formula  symmetry  case  measured  method  remark  result
ordered Hf$_{0.5}$Zr$_{0.5}$O$_{2}$  No. 65  biaxially strained by +1% in the (100) plane  -  PET-MAD-S 1.6 (machine-learned potential)  -  energy relative to the unstrained cell 4.269 meV/atom; mean in-plane stress, positive in tension 5.316 GPa
ordered Al$_{0.25}$In$_{0.25}$Ga$_{0.5}$As$_{0.75}$Sb$_{0.25}$  No. 38  -  -  GGA-PBEsol  -  volume 25.5 Å³/atom
ZrPd3Au2  Cmmm  -  -  HSE  -  density of states within about 0.2 eV of the Fermi level 0.278 states/eV per atom
1T-zirconium(IV) sulfide  -  -  -  r2SCAN+rVV10  -  volume 22.8 Å³/atom
ScZrSi2Bi2  P4mm  -  -  HSE  -  bulk modulus 85 GPa
CsLiSe  No. 129  -  -  rSCAN  -  volume 29.3 Å³/atom
MgIr$_{2}$In  No. 225  -  -  PBEsol+SOC  -  density of states within about 0.2 eV of the Fermi level 0.367 states/eV per atom; mean Fermi velocity 6.960 10⁵ m/s
PtN$_{2}$O$_{2}$  No. 166  at a pressure of 3 GPa  -  HSE  -  calculated band gap 3.40 eV
Sc$_{2}$S$_{2}$Te  No. 71  biaxially strained by +1.5% in the (100) plane  -  GLLB-SC  -  calculated smallest direct gap 2.352 eV
InB$_{5}$Sb$_{6}$  No. 156  -  -  GGA-PBEsol  -  density of states within about 0.4 eV of the Fermi level 0.258 states/eV per atom
SiO2  I-42d  +3% uniaxial strain along [110], other dimensions held  unstrained SiO2 (phase not stated): static permittivity 3.9  GGA-PBEsol  -  static permittivity 3.9
ordered Sn$_{0.5}$Ge$_{0.5}$Se$_{0.5}$Te$_{0.5}$  No. 11  -  -  optB88-vdW  -  energy of formation -0.25 eV/atom
Cu$_{2}$CdSnTe$_{3}$S  No. 8  -  -  GGA-PBEsol  -  bulk modulus 56 GPa
ordered W$_{0.25}$Mo$_{0.75}$S$_{1.5}$Te$_{0.5}$  No. 156  -  -  rVV10  -  volume 20.4 Å³/atom
SrAlGa$_{4}$  No. 191  -  -  r2SCAN+SOC  -  energy of formation -0.27 eV/atom
rhombohedral aluminium carbide  -  under +1.12% shear between [1-100] and [0001]  -  GGA-PBEsol  -  energy relative to the unstrained cell 0.471 meV/atom; shear stress 1.182 GPa
TiMoS$_{3}$Te  No. 156  at a pressure of 4 GPa  -  LDA  -  calculated band gap 0.00 eV
zinc-blende gallium(III) nitride  No. 216  at a pressure of 12 GPa  GaN (cubic, F-43m) at ambient pressure: a = 4.5 Å; GaN (zincblende, F-43m) at ambient pressure: density 6.095 g/cm³  r²SCAN  -  lattice constant a 4.425 Å; density 6.417 g/cm³; mean distance to the nearest neighbour 1.916 Å; shortest distance from N to its first shell of neighbours 1.916 Å; longest distance from N to its first shell of neighbours 1.916 Å; change in volume -5.291 %
MoP2  C2/m  on the lattice of NbP2  -  LDA  -  density of states within about 0.2 eV of the Fermi level 0.379 states/eV per atom
SiSTe  No. 166  biaxially strained by -0.75% in the (0001) plane  -  r2SCAN+D3(BJ)  -  lattice constant a 3.487 Å; lattice constant c 38.05 Å; density 4.669 g/cm³; mean distance to the nearest neighbour 2.463 Å; shortest distance from Si to its first shell of neighbours 2.367 Å; longest distance from Si to its first shell of neighbours 2.367 Å
Ag4IrCu  I422  on the lattice of Mg4IrCu  -  HSE12s  -  calculated band gap 0.00 eV
ordered Mg$_{0.5}$Zn$_{0.5}$Cu$_{2}$  No. 216  -  -  rVV10  -  energy of formation -0.07 eV/atom
Sr2ZnCd3Ge2Si2  C2  -  -  PET-OMAD-S (machine-learned potential)  doubtful: the cell and its end members may not have kept one structure  energy of mixing from SrZn2GeSi and SrCd2GeSi in the I4mm structure 10.15 meV/atom
Be2Zn3CdSe2Te4  C2  +1% uniaxial strain along [100]  -  GGA-PBEsol  -  lowest optical phonon at the zone centre (negative if imaginary) 44.01 cm⁻¹